Calculated properties

When a BaSn5Te6(010) slab (space group C2/m, #12) (13.6 Å film) is calculated with OFR2, the theoretical smallest direct gap is 0.661 eV.
When ScAgF4 (space group P2_1/c, #14) is calculated with DFT (PBEsol), the volume is 14.4 Å³ per atom.
We ran MS-B86bl on a Nb atom occupying a Ta lattice site (site 2 of 3) in Li2Ta3N5 (space group C2/m, #12) (8.33% Nb) and found that its density of states within about 0.4 eV of the Fermi level is 0.145 states/eV per atom.
We ran HSE06 hybrid DFT on a Sb atom occupying an As lattice site (site 1 of 2) in Y8SiAs4S3 (space group R-3m, #166) (1 in 8) and found that its substitution energy is 1.14 eV.